When Li7Ge2B3O12 [P-4] is calculated with B3LYP, the formation energy is -2.34 eV/atom.